When the etch reaction HfF4(s) + 2 H(Me2amd)(g) → HfF2(Me2amd)2(g) + 2 HF(g) (Me2amd = N,N'-dimethylacetamidinate) of bulk solid HfF₄ (C2/c) is calculated with HSE06-D3(BJ)//r²SCAN+rVV10 (remark: only r2SCAN+rVV10 has a lab check's verdict), the overall reaction energy per removed atom is 2.91 eV.
When the reaction Al* + 3 F* + 2 Al(CH3)3(g) → 3 AlF(CH3)2(g) at the added Al atom (originally bonded to 5 F) on α-AlF₃(01-12) with an added AlF₃ monomer (1.92 nm² surface cell) is calculated with r²SCAN+rVV10 (remark: this method missed its lab check on which materials etch), the overall reaction energy per removed atom is 2.97 eV.